DFT results

When the Cs$_\text{Ba}$ defect (site 1 of 2) in 4H-BaRuO$_{3}$ (space group P6$_{3}$/mmc) (substituted fraction x = 1/8) is calculated with BEEF-vdW, the N(E) within ~0.4 eV of E$_{F}$ is 0.634 states/eV per atom.
We ran revTPSS on Sc$_{3}$Cu$_{2}$Zn (space group P4/mmm) and found that its N(E) within ~0.4 eV of E$_{F}$ is 0.835 states/eV per atom.
We ran DFT (PBEsol) on the Hf$_\text{Ta}$ defect (site 1 of 2) in ordered Ta$_{2}$W$_{2.5}$Mo$_{0.5}$ (space group P4/mmm) (substituted fraction x = 1/16) and found that its N(E) within ~0.4 eV of E$_{F}$ is 0.613 states/eV per atom.
We ran DFT (PBEsol) on Lu$_{4}$PdPt$_{3}$Si$_{4}$ (space group C2) (remark: doubtful: it relaxed to a cell whose proportions differ from the given one's by over 8%) and found that its N(E) within ~0.4 eV of E$_{F}$ is 0.571 states/eV per atom and its mixing enthalpy with respect to I41md LuPtSi and I41md LuPdSi is -0.310 meV/atom.
When monoclinic MoPO₄F (space group C2/c) is calculated with rMS-RPBEl, the N(E) within ~0.4 eV of E$_{F}$ is 0.232 states/eV per atom, the spin polarization near E$_{F}$ is 99.99 % and the largest local magnetic moment (spin contribution) is 1.741 Bohr magnetons.
We ran HSE06 hybrid DFT on NbRh$_{3}$In$_{2}$ (space group P4/mmm) and found that its N(E) within ~0.4 eV of E$_{F}$ is 0.411 states/eV per atom.
When the Ru$_\text{In}$ defect in Ni$_{3}$In (space group Pm-3m) (Ru doping level: 25%) is calculated with PBEsol+SOC, the N(E) within ~0.4 eV of E$_{F}$ is 1.186 states/eV per atom, the net spin magnetization integrated over the cell is 2.683 Bohr magnetons, the largest local magnetic moment (spin contribution) is 0.738 Bohr magnetons and the largest single-atom μ$_{orb}$ (magnitude) is 0.014 Bohr magnetons.
We ran HSE06 hybrid DFT on the neutral V$_\text{Mg}$ defect (4-fold site) in Mg$_{6}$YAg$_{4}$ (space group P-6m2) (33 atoms per supercell) and found that its N(E) within ~0.4 eV of E$_{F}$ is 0.369 states/eV per atom.
We ran rMS-RPBEl on NbW$_{3}$S$_{3}$Se$_{5}$ (space group Cm) and found that its N(E) within ~0.4 eV of E$_{F}$ is 0.301 states/eV per atom.
When the Li$_\text{Mg}$ defect (next to 10 Mg and 2 Sb) in Mg$_{14}$SiSb (space group P-6m2) (Li doping level: 2.38%) is calculated with optB88-vdW, the N(E) within ~0.4 eV of E$_{F}$ is 0.349 states/eV per atom.
We ran r2SCAN meta-GGA on Ni$_{2}$Ge (space group P6$_{3}$/mmc) and found that its N(E) within ~0.4 eV of E$_{F}$ is 0.546 states/eV per atom.
We ran HSE06 hybrid DFT on the neutral V$_\text{Au}$ defect (5-fold site) in La$_{2}$Au$_{3}$AgAl$_{4}$ (space group P-4m2) (30 atoms per supercell) and found that its N(E) within ~0.4 eV of E$_{F}$ is 0.466 states/eV per atom.